Simulation summary

According to HSE06, KFr₂I₃ in P3̄m1 (P3m1 order with 17% unlike pairs) has a formation enthalpy of -1.67 eV per atom.
At the PBEsol+D3(BJ) level, beta-acetonitrile (C₂H₃N) in Cmc2₁ (at 4 GPa) shows a calculated direct band gap of 6.162 eV.
At the MS1 level, Ir₈Ge in I4/mmm (on the lattice of Ni8Ge) shows a calculated bandgap energy of 0.00 eV.
At the r2SCAN level, Pb₂NbTiAs₂ in P4mm shows a calculated bandgap energy of 0.00 eV.
At the PBEsol+DMFT level, Ni₂YB₂ in Fddd shows a largest long-lived d-shell local moment in the paramagnetic state of 0.027 Bohr magnetons, a largest unscreened (instantaneous) d-shell local moment of 1.067 Bohr magnetons and an effective mass enhancement of 1.098.
At the LDA level, WO₂ in R3m shows a calculated direct band gap of 1.470 eV.
According to r2SCAN, Ga₂Hg₃O₆ in R3̄c (on the lattice of Sr3Ga2O6) has a conduction-band effective mass of 0.82 mₑ.
At the PBEsol+DMFT level, NiIr₂CoY₂ in C2/m shows a largest long-lived d-shell local moment in the paramagnetic state of 0.564 Bohr magnetons, a largest unscreened (instantaneous) d-shell local moment of 1.556 Bohr magnetons and an effective mass enhancement of 1.434.
At the HSE06 level, Cu₃NaSe₂ in R3̄m shows a calculated direct band gap of 0.840 eV.
According to SevenNet-l3i5 (machine-learned potential), RhVTa₅Sb in Pmm2 has a shear modulus (VRH average) of 48.41 GPa, an aggregate Young's modulus Y (VRH) of 133.5 GPa, a ν (Hill average) of 0.379, a longitudinal acoustic velocity (polycrystalline average) of 4.216 km/s, a transverse acoustic velocity v_T in polycrystalline form of 1.864 km/s and a Debye temperature from elastic wave velocities of 240.9 K.
At the GFN1-xTB (tight binding) level, ordered Ge₀.₅Si₃.₅C in Cm shows a volume of 17.6 Å^3/atom.
According to r2SCAN, Rb2TaBr6 in Fm-3m has a formation enthalpy of -1.61 eV per atom.
According to PET-OMat-S (machine-learned potential), SrCu2Se2 in C2/c has a formation enthalpy of -0.81 eV per atom.
At the TM level, CaRhFeP2 in I-4m2 shows a volume of 14.6 Å^3/atom.
At the PBEsol level, AlIr₂Nb in Fm3̄m shows a volume of 15.0 Å^3/atom.
At the GW (G0W0@HSE06) level, Mg2HgZnTe4 in Cm shows a calculated bandgap energy of 2.23 eV.
At the GW (G0W0@r2SCAN) level, GaAl2B2P5 in R3m (on the lattice of GaAl2B2As5) shows a calculated bandgap energy of 1.62 eV.
According to PET-OMat-S (machine-learned potential), ZrTiCoIn in P4mm has a formation enthalpy of -0.27 eV per atom.
According to r2SCAN, CoMn in Pm3̄m has a volume of 11.5 Å^3/atom.
According to r2SCAN, PbSnGePAs in P1 has a D_calc of 6.250 g cm⁻³, a mean NN distance of 2.575 Å, a lattice parameter a of 3.888 Å, a b-axis length of 5.163 Å, a lattice parameter c of 7.397 Å and an average nearest-neighbor distance at the 4-coordinate Pb site of 3.068 Å.
At the r2SCAN level, Ni₃Pt₂ in I4/mmm shows a compression modulus of 229 GPa.
According to rVV10, C10H14O4Pt in P-1 has a calculated bandgap energy of 2.24 eV.
According to PET-OMat-S (machine-learned potential), PdPtCo₆ in Fm3̄m (remark: without LO-TO splitting) has a highest optical phonon frequency at Γ of 255 cm^-1.
At the DD-RSH-CAM level, SnCr₂CdO₆ in R3 shows a magnetic moment per atom of 0.60 μB/atom.
At the rVV10 level, TaSnSTe₃ in P3m1 shows an electronic density of states near the Fermi level (within about 0.2 eV) of 0.861 states/eV per atom.
At the PET-OMat-S (machine-learned potential) level, MnNi7 in I4/mmm shows a volume of 11.0 Å^3/atom.
At the MS-B86bl level, NiRu₄ in Immm (remark: doubtful: it includes the strain energy of another functional's geometry) shows a formation enthalpy of 0.12 eV per atom.
At the MS0 level, Al₂NbZr₃C₂ in P6̄m2 (remark: doubtful: it includes the strain energy of another functional's geometry) shows a formation enthalpy of -0.67 eV per atom.
At the HSE06 level, WCuPb₂O₆ in C2/m shows a calculated bandgap energy of 2.45 eV.
According to HSE06+D3(BJ), C₁₂H₁₆Cl₂AuN₄O₈ in P1̄ has a volume of 10.0 Å^3/atom.
At the r2SCAN level, Ni₂LaGe₂ in I4/mmm shows an electronic density of states near the Fermi level (within about 0.4 eV) of 0.793 states/eV per atom.
According to SevenNet-l3i5 (machine-learned potential), Ni₈Pt₂FeMn₅ in P1̄ has a volume of 12.2 Å^3/atom.